Simulation summary

Q: What does r2SCAN+rVV10 give for the 121Sb Mössbauer spectrum of SbAsTeSe₂ (space group R3m)?
A: The δ(Sb) relative to InSb is -7.12 mm/s, the Sb quadrupole coupling constant is 0.04 mm/s, the principal component of the electric field gradient at the antimony site is -0.083 ×10²¹ V/m² and the Sb quadrupolar asymmetry parameter ηQ is 0.00.